Task: estimate the HSE06 on r2SCAN geometries result for a Ga atom (bonded to 4 O; 3.09 Å from the defect) at interstitial H (charge -1; as H on metal; nearest metals Zn at 1.6 Å, Zn at 1.8 Å, In at 2.6 Å, Ga at 3.1 Å and Ga at 3.4 Å) in a-InGaZnO (In:Ga:Zn = 2:3:1) (remark: such values missed their lab check; a learned potential made the glass; usually not the lowest form at this charge; includes a lasting rearrangement of the glass).
Answer: ⁷¹Ga quadrupole coupling constant (C_Q) 19.6 MHz

Task: estimate the LAK on r2SCAN geometries result for a Ga atom (bonded to 4 O; 3.25 Å from the defect) at an O vacancy with one H 3.1 Å away (charge -1; as H on metal; the missing O was bonded to 1 Ga and 2 Zn; the metals nearest to the vacant site are Zn at 1.6 Å, Ga at 1.6 Å, Zn at 2.2 Å, Zn at 2.6 Å and In at 3.3 Å) in a-InGaZnO (In:Ga:Zn = 2:1:1) (remark: such values missed their lab check; a learned potential made the glass; the structure isn't a minimum in HSE06; it may ionize in a larger cell; metals trap two of the electrons, and in HSE06 such forms are almost never as stable as charge +1; the sign means little, as η is near 1).
Answer: ⁷¹Ga quadrupole coupling constant (C_Q) 9.8 MHz

Task: estimate the HSE06 on r2SCAN geometries result for a Ga atom (bonded to 5 O; 3.42 Å from the defect) at interstitial H (charge +1; as a hydroxyl; nearest metals Zn at 2.4 Å, In at 2.6 Å, Zn at 2.8 Å, Ga at 3.2 Å and Ga at 3.4 Å) in amorphous In-Ga-Zn oxide (In:Ga:Zn = 3:2:1) (remark: such values missed their lab check; a learned potential made the glass).
Answer: ⁷¹Ga quadrupole coupling constant (C_Q) 21.3 MHz

Q: What does r2SCAN with semicore states give for a Ga atom (bonded to 4 O at 1.83 to 1.97 Å) in amorphous InGaO_x (In/Ga = 1/5) (defect-free quenched configuration #7) (remark: such values missed their lab check; a learned potential made the glass; the sign means little, as η is near 1)?
A: The ⁷¹Ga quadrupole coupling constant (C_Q) is 14.2 MHz.

Task: estimate the r²SCAN result for a Ga atom (bonded to 4 O; 3.97 Å from the defect) at an O vacancy holding one H (charge +1; as H on metal; the missing O was bonded to 2 Ga and 1 Zn; nearest metals Zn at 1.9 Å, Ga at 2.0 Å, Ga at 3.1 Å, Zn at 3.3 Å and Zn at 3.5 Å) in amorphous Ga-Zn oxide (Ga:Zn = 1:1) (remark: such values missed their lab check; a learned potential made the glass).
Answer: ⁷¹Ga quadrupole coupling constant (C_Q) -15.8 MHz and asymmetry parameter of the nuclear quadrupole interaction 0.17

Task: estimate the LAK on r2SCAN geometries result for a Ga atom (bonded to 5 O; 3.74 Å from the defect) at an O vacancy (charge 0; the missing O was bonded to 3 In and 1 Ga; nearest metals Ga at 1.8 Å, In at 2.0 Å, In at 2.0 Å, In at 2.8 Å and In at 3.6 Å) in amorphous InGaO_x (In/Ga = 1/2) (remark: such values missed their lab check; a learned potential made the glass).
Answer: ⁷¹Ga quadrupole coupling constant (C_Q) 19.1 MHz

Q: What does r²SCAN give for a Ga atom (bonded to 4 O; 3.88 Å from the defect) at interstitial H (charge +1; as a hydroxyl; nearest metals Ga at 2.3 Å, Ga at 2.6 Å, Ga at 2.7 Å, Ga at 3.1 Å and Ga at 3.3 Å) in amorphous GaZnO_x (Ga/Zn = 2/1) (remark: such values missed their lab check; a learned potential made the glass; includes a lasting rearrangement of the glass)?
A: The ⁷¹Ga quadrupole coupling constant (C_Q) is 11.1 MHz and the asymmetry parameter of the nuclear quadrupole interaction is 0.61.

Task: estimate the HSE06 on r2SCAN geometries result for a Ga atom (bonded to 5 O; 3.34 Å from the defect) at an O vacancy holding one H (charge +1; as H on metal; the missing O was bonded to 2 In, 1 Ga and 1 Zn; nearest metals Zn at 2.0 Å, In at 2.2 Å, In at 2.3 Å, Ga at 2.5 Å and In at 3.3 Å) in a-InGaZnO (In:Ga:Zn = 1:2:1) (remark: such values missed their lab check; a learned potential made the glass).
Answer: ⁷¹Ga quadrupole coupling constant (C_Q) 13.7 MHz

Q: What does LAK on r2SCAN geometries give for a Ga atom (bonded to 5 O; 3.92 Å from the defect) at an O vacancy (charge 0; the missing O was bonded to 1 In, 2 Ga and 1 Zn; nearest metals Ga at 1.5 Å, Zn at 1.7 Å, Ga at 2.3 Å, In at 2.3 Å and Ga at 3.5 Å) in a-InGaZnO (In:Ga:Zn = 1:4:1) (remark: such values missed their lab check; a learned potential made the glass)?
A: The ⁷¹Ga quadrupole coupling constant (C_Q) is 15.1 MHz.

Task: estimate the LAK on r2SCAN geometries result for a Ga atom (bonded to 4 O; to 5 O without the defect; 3.84 Å from the defect) at an O vacancy (charge +2; the missing O was bonded to 3 Ga; nearest metals Ga at 2.0 Å, Ga at 2.2 Å, Ga at 2.2 Å, Ga at 3.1 Å and Ga at 3.6 Å) in amorphous GaZnO_x (Ga/Zn = 5/1) (remark: such values missed their lab check; a learned potential made the glass).
Answer: ⁷¹Ga quadrupole coupling constant (C_Q) 33.4 MHz

Q: What does LAK on r2SCAN geometries give for a Ga atom (bonded to 4 O; 3.00 Å from the defect) at an O vacancy (charge 0; the missing O was bonded to 1 Ga and 3 Zn; nearest metals Zn at 1.7 Å, Zn at 1.8 Å, Zn at 1.9 Å, Ga at 3.0 Å and Zn at 3.2 Å) in amorphous GaZnO_x (Ga/Zn = 1/2) (remark: such values missed their lab check; a learned potential made the glass; includes a lasting rearrangement of the glass)?
A: The ⁷¹Ga quadrupole coupling constant (C_Q) is 18.4 MHz.

Q: What does LAK on r2SCAN geometries give for a Ga atom (with a share of the trapped electrons; neighbours O at 1.88, 1.96, 2.00 and 2.22 Å; nearest metal In at 2.86 Å; 1.57 Å from the defect) at an O vacancy with one H 2.1 Å away (charge -1; as H on metal; the missing O was bonded to 2 In and 1 Ga; the metals nearest to the vacant site are Ga at 1.6 Å, In at 2.0 Å, In at 2.2 Å, In at 3.7 Å and Ga at 3.7 Å) in amorphous InGaO_x (In/Ga = 1/1) (remark: such values missed their lab check; a learned potential made the glass; it may ionize in a larger cell; metals trap two of the electrons, and in HSE06 such forms are almost never as stable as charge +1)?
A: The ⁷¹Ga quadrupole coupling constant (C_Q) is -21.5 MHz and the asymmetry parameter of the nuclear quadrupole interaction is 0.65.

Q: What does LAK on r2SCAN geometries give for a Ga atom (bonded to 4 O; to 5 O without the defect; 2.14 Å from the defect) at an O vacancy (charge +2; the missing O was bonded to 2 In, 1 Ga and 1 Zn; nearest metals In at 2.0 Å, Ga at 2.1 Å, In at 2.6 Å, Zn at 2.8 Å and Zn at 3.2 Å) in a-InGaZnO (In:Ga:Zn = 3:1:2) (remark: such values missed their lab check; a learned potential made the glass; includes a lasting rearrangement of the glass)?
A: The ⁷¹Ga quadrupole coupling constant (C_Q) is 20.3 MHz.

Task: estimate the LAK on r2SCAN geometries result for a Ga atom (bonded to 5 O; 3.18 Å from the defect) at interstitial H (charge +1; as a hydroxyl; nearest metals In at 2.5 Å, In at 2.6 Å, In at 2.8 Å, Ga at 2.8 Å and In at 3.1 Å) in amorphous InGaO_x (In/Ga = 2/1) (remark: such values missed their lab check; a learned potential made the glass).
Answer: ⁷¹Ga quadrupole coupling constant (C_Q) 16.4 MHz

Q: What does r²SCAN give for a Ga atom (bonded to 4 O; 2.58 Å from the defect) at interstitial H (charge -1; as a hydroxyl; nearest metals Ga at 2.3 Å, In at 2.4 Å, Ga at 2.6 Å, In at 2.6 Å and In at 3.4 Å) in amorphous InGaO_x (In/Ga = 3/1) (remark: such values missed their lab check; a learned potential made the glass; it may ionize in a larger cell; metals trap two of the electrons, and in HSE06 such forms are almost never as stable as charge +1)?
A: The ⁷¹Ga quadrupole coupling constant (C_Q) is -15.6 MHz and the asymmetry parameter of the nuclear quadrupole interaction is 0.36.

Q: What does LAK on r2SCAN geometries give for a Ga atom (bonded to 4 O; 3.51 Å from the defect) at an O vacancy holding one H (charge +1; as H on metal; the missing O was bonded to 1 Ga and 3 Zn; nearest metals Zn at 1.6 Å, Ga at 2.3 Å, Zn at 2.5 Å, Ga at 3.0 Å and Zn at 3.2 Å) in amorphous In-Ga-Zn oxide (In:Ga:Zn = 1:3:6) (remark: such values missed their lab check; a learned potential made the glass)?
A: The ⁷¹Ga quadrupole coupling constant (C_Q) is -17.2 MHz.

Q: What does r²SCAN give for a Ga atom (bonded to 4 O; 2.80 Å from the defect) at interstitial H (charge +1; as a hydroxyl; nearest metals Zn at 2.4 Å, Zn at 2.5 Å, Zn at 2.6 Å, Zn at 2.6 Å and Ga at 2.8 Å) in amorphous Ga-Zn oxide (Ga:Zn = 1:5) (remark: such values missed their lab check; a learned potential made the glass)?
A: The ⁷¹Ga quadrupole coupling constant (C_Q) is -14.4 MHz and the asymmetry parameter of the nuclear quadrupole interaction is 0.58.

Q: What does HSE06 on r2SCAN geometries give for a Ga atom (bonded to 6 O; 3.90 Å from the defect) at an O vacancy (charge +2; the missing O was bonded to 3 Ga; nearest metals Ga at 2.1 Å, Ga at 2.2 Å, Ga at 3.0 Å, Ga at 3.1 Å and Ga at 3.3 Å) in amorphous Ga2O3 (a-Ga2O3) (remark: such values missed their lab check; a learned potential made the glass)?
A: The ⁷¹Ga quadrupole coupling constant (C_Q) is 9.4 MHz.

Q: What does LAK on r2SCAN geometries give for a Ga atom (bonded to 4 O; 3.75 Å from the defect) at an O vacancy holding one H (charge -1; as H on metal; the missing O was bonded to 2 Ga and 1 Zn; nearest metals Ga at 1.6 Å, Zn at 1.7 Å, Ga at 1.9 Å, Ga at 2.9 Å and Zn at 3.4 Å) in a-InGaZnO (In:Ga:Zn = 1:3:2) (remark: such values missed their lab check; a learned potential made the glass; it may ionize in a larger cell; metals trap two of the electrons, and in HSE06 such forms are almost never as stable as charge +1)?
A: The ⁷¹Ga quadrupole coupling constant (C_Q) is 20.6 MHz.

Q: What does HSE06 on r2SCAN geometries give for a Ga atom (bonded to 5 O; 3.19 Å from the defect) at an O vacancy holding one H (charge +1; as H on metal; the missing O was bonded to 2 In and 1 Zn; nearest metals In at 2.1 Å, Zn at 2.5 Å, Zn at 2.6 Å, In at 2.7 Å and Zn at 3.2 Å) in a-InGaZnO (In:Ga:Zn = 2:1:2) (remark: such values missed their lab check; a learned potential made the glass; the sign means little, as η is near 1)?
A: The ⁷¹Ga quadrupole coupling constant (C_Q) is 21.7 MHz.

Task: estimate the HSE06 on r2SCAN geometries result for a Ga atom (bonded to 5 O; 3.75 Å from the defect) at an O vacancy (charge +2; the missing O was bonded to 4 In; nearest metals In at 2.0 Å, In at 2.6 Å, In at 2.6 Å, In at 2.7 Å and In at 3.6 Å) in a-InGaZnO (In:Ga:Zn = 4:1:1) (remark: such values missed their lab check; a learned potential made the glass; includes a lasting rearrangement of the glass).
Answer: ⁷¹Ga quadrupole coupling constant (C_Q) 9.3 MHz

Task: estimate the LAK on r2SCAN geometries result for a Ga atom (bonded to 4 O at 1.79 to 1.95 Å) in a-InGaZnO (In:Ga:Zn = 5:1:6) (defect-free quenched configuration #6) (remark: such values missed their lab check; a learned potential made the glass).
Answer: ⁷¹Ga quadrupole coupling constant (C_Q) 21.1 MHz